First-principles data

compound & space group & case & theory & result \\
\hline
tetragonal Ga5Rh(110) surface & I4/mcm & - & r2SCAN meta-GGA & surface energy 0.8 J/m2 \\
hexagonal AgO2Sc & P6_3/mmc & carriers: electrons & PBEsol, with the gap widened to HSE06's & electronic permittivity with the gap widened to HSE06's 5.1; static permittivity with the gap widened to HSE06's 12.8 \\